[PET-OMAD-S (machine-learned potential)] orthorhombic NiP₂ (nickel diphosphide) (No. 58): Hill-averaged shear modulus G_H = 70.22 GPa, polycrystalline Young's modulus (Hill) = 180.2 GPa, ΔE relative to the pyrite structure = 9.7 meV per atom, Poisson's ratio from the Hill-averaged bulk and shear moduli = 0.283, polycrystalline longitudinal sound velocity = 6.844 km/s, transverse acoustic velocity v_T in polycrystalline form = 3.767 km/s
[MACE-MPA-0 (machine-learned potential)] trigonal LaLu₂NO₂ (No. 164): Hill-averaged shear modulus G_H = 91.26 GPa, polycrystalline Young's modulus (Hill) = 227.4 GPa, C11 = 278.5 GPa, C12 = 79.95 GPa, C13 = 93.91 GPa, C33 = 251.4 GPa
[PET-MAD-S 1.6 (machine-learned potential)] Mo2Al3 (P4/m): Hill-averaged shear modulus G_H = 87.68 GPa, polycrystalline Young's modulus (Hill) = 221.6 GPa, C11 = 248.1 GPa, C12 = 92.37 GPa, C13 = 125.5 GPa, C33 = 223.7 GPa
[DFT-PBEsol] orthorhombic lead dichloride: Hill-averaged shear modulus G_H = 10.47 GPa, polycrystalline Young's modulus (Hill) = 28.03 GPa, Poisson's ratio from the Hill-averaged bulk and shear moduli = 0.338, polycrystalline longitudinal sound velocity = 2.665 km/s, transverse acoustic velocity v_T in polycrystalline form = 1.319 km/s [measured: shear modulus = 10.24 GPa (orthorhombic, 298 K, Hill average of single-crystal constants, Brillouin scattering elastic constants), Poisson's ratio = 0.342 (orthorhombic, 298 K, Hill average of single-crystal constants, Brillouin scattering elastic constants), longitudinal speed of sound = 2.698 km/s (orthorhombic, 298 K, isotropic Hill average from single-crystal constants, Brillouin scattering elastic constants), transverse speed of sound = 1.323 km/s (orthorhombic, 298 K, isotropic Hill average from single-crystal constants, Brillouin scattering elastic constants)]
[SevenNet-l3i5 (machine-learned potential)] monoclinic Cu₄GeS₈SiZn₂ (No. 6): Hill-averaged shear modulus G_H = 28.10 GPa, polycrystalline Young's modulus (Hill) = 74.54 GPa, Poisson's ratio from the Hill-averaged bulk and shear moduli = 0.326, polycrystalline longitudinal sound velocity = 5.144 km/s, transverse acoustic velocity v_T in polycrystalline form = 2.612 km/s, Debye temperature (elastic) = 328.4 K
[PET-MAD-S 1.6 (machine-learned potential)] orthorhombic Ag₂CdSe₂SnTe₂ (No. 42): Hill-averaged shear modulus G_H = 12.21 GPa, polycrystalline Young's modulus (Hill) = 33.50 GPa, Poisson's ratio from the Hill-averaged bulk and shear moduli = 0.372, polycrystalline longitudinal sound velocity = 3.219 km/s, transverse acoustic velocity v_T in polycrystalline form = 1.454 km/s, Debye temperature (elastic) = 155.5 K
[DFT-PBEsol] tetragonal AsB₅N₂P₂ (No. 119): Hill-averaged shear modulus G_H = 178.4 GPa, polycrystalline Young's modulus (Hill) = 414.9 GPa, C11 = 446.7 GPa, C12 = 47.87 GPa, C13 = 106.7 GPa, C33 = 431.5 GPa
[MACE-MPA-0 (machine-learned potential)] trigonal N₃NbVZr (No. 156): Hill-averaged shear modulus G_H = 92.49 GPa, polycrystalline Young's modulus (Hill) = 246.7 GPa, C11 = 372.6 GPa, C12 = 182.5 GPa, C13 = 201.3 GPa, C33 = 312.0 GPa
[PET-MAD-S 1.6 (machine-learned potential)] YAgTeSe (Cmm2): Hill-averaged shear modulus G_H = 23.42 GPa, polycrystalline Young's modulus (Hill) = 60.50 GPa, highest zone-center phonon frequency of the computed cell = 187.4 cm⁻¹, ΔE_mix vs. P4̄21m YAgSe₂ and P4̄21m YAgTe₂ = 12.30 meV per atom, Poisson's ratio from the Hill-averaged bulk and shear moduli = 0.292, polycrystalline longitudinal sound velocity = 3.585 km/s
[DFT-PBEsol] cubic Br₆K₂S (No. 225): Hill-averaged shear modulus G_H = 7.72 GPa, polycrystalline Young's modulus (Hill) = 19.94 GPa, C11 = 22.81 GPa, C12 = 12.44 GPa, C44 = 10.09 GPa
[DFT-PBEsol] trigonal BaCl₆NiZn (No. 149): Hill-averaged shear modulus G_H = 13.94 GPa, polycrystalline Young's modulus (Hill) = 37.37 GPa, C11 = 65.17 GPa, C12 = 32.95 GPa, C13 = 28.89 GPa, C33 = 46.13 GPa
[PET-MAD-S 1.6 (machine-learned potential)] monoclinic ordered Lu₂Te₀.₅S₂.₅ (No. 6): Hill-averaged shear modulus G_H = 27.54 GPa, polycrystalline Young's modulus (Hill) = 70.08 GPa, highest zone-center phonon frequency of the computed cell = 314.4 cm⁻¹, ΔE_mix vs. P21/m Lu₂Te₃ and P21/m Lu₂S₃ = 10.49 meV per atom, Poisson's ratio from the Hill-averaged bulk and shear moduli = 0.272, polycrystalline longitudinal sound velocity = 3.678 km/s